DFT results

| Crystal | Symmetry | Theory | Result |
|---|---|---|---|
| GaCa2Si | Amm2, #38 | r2SCAN meta-GGA | d_NN(Ga–Si) 2.53 Å; d_NN(Ca–Si) 3.12 Å; d_NN(Ca–Ga) 3.13 Å |
| AlZn17Y | R3m, #160 | r2SCAN meta-GGA | first-neighbor distance r(Zn–Zn) 2.51 Å; d_NN(Zn–Al) 2.73 Å; d_NN(Y–Zn) 3.09 Å |